DFT results

With r2SCAN+rVV10, we obtain for AsIrLa₄Se₂ in P2/m, monoclinic a unscreened plasma energy of free electrons of 2.18 eV, a least unscreened plasma energy over polarisations of 1.83 eV, a lowest plasmon of 11.59 eV, a sunlight absorbed by an opaque piece of 67 %, a daylight through a 10 nm film of 48 % and a width of hyperbolic range of 0.13 eV.
Calculations on Ca₂InPt in P4/mmm, tetragonal with r2SCAN meta-GGA yield a quadrupole coupling size (In) of 87.2 MHz and a highest NQR line (In) of 14.5 MHz.
With r2SCAN meta-GGA, we obtain for B₂IrRhSr in I4̄m2, tetragonal a mean Bader charge (Sr) of 1.43 e, a mean Bader charge (Rh) of -0.40 e, a mean Bader charge (Ir) of -0.76 e and a mean Bader charge (B) of -0.13 e.
With r2SCAN meta-GGA, we obtain for LiS₃TeTl in Cmcm, orthorhombic a mean Bader basin volume (Li) of 3.5 Å³, a mean Bader basin volume (Tl) of 30.3 Å³, a mean Bader basin volume (Te) of 20.1 Å³ and a mean Bader basin volume (S) of 28.5 Å³.
With HSE06 hybrid DFT, we obtain for AgBr₃ClRb₂ in Amm2, orthorhombic a sizes of the largest moments within atomic spheres (Ag) of 0.32 μB, a sizes of the largest moments within atomic spheres (Br) of 0.14 μB and a sizes of the largest moments within atomic spheres (Cl) of 0.10 μB.
Calculations on AgAu₂Ba₆Rh in R3, rhombohedral with r2SCAN meta-GGA (remark: metallic, and in good metals electrons carry most of the heat) yield a bulk over shear modulus of 2.20, a longitudinal sound speed of 2.32 km/s, a transverse sound speed of 1.23 km/s, a mean sound speed of 1.38 km/s, a Debye temperature of 117 K and a minimum lattice thermal conductivity of 0.22 W/(m K).
Calculations on Zr3Ru2Au in P4/mmm with r2SCAN meta-GGA yield an energy of formation of -0.63 eV/atom.
Calculations on Cs2Rb2BeSb2 in R-3m with r2SCAN+rVV10 yield an energy of formation of -0.49 eV/atom.
Calculations on Nb2Cu in P4/nmm with r2SCAN meta-GGA yield an elastic constant (C11) of 235 GPa, an elastic constant (C12) of 156 GPa, an elastic constant (C13) of 128 GPa, an elastic constant (C33) of 278 GPa, an elastic constant (C44) of 25.4 GPa and an elastic constant (C66) of 50.3 GPa.
Calculations on rhombohedral KNbO3 in R3m with r2SCAN meta-GGA yield an elastic constant (C11) of 235 GPa, an elastic constant (C12) of 87.7 GPa, an elastic constant (C13) of 61.7 GPa, an elastic constant (C33) of 230 GPa, an elastic constant (C44) of 30.5 GPa and an elastic constant (C14) of -35.3 GPa.
Calculations on BCr₂ in C2/m, monoclinic with r2SCAN meta-GGA yield a colour CIELAB (L*) of 81, a colour CIELAB (a*) of -1, a colour CIELAB (b*) of 1 and a colour CIELAB (C*) of 1.
With HSE06 hybrid DFT, we obtain for C₁₁H₈AgN₅O₃ in P1̄, triclinic a calculated band gap of 3.41 eV.